Within r2SCAN on r2SCAN+rVV10 geometries, a free film of body-centred tetragonal (P42/mnm) AlN (bare, from bulk and surface energies alone) (remark: the same calculation in r2SCAN+rVV10 missed its lab check) is found to have a thickness below which it is more stable than the wurtzite (P63mc) phase (at that phase's density) of 2.8 nm.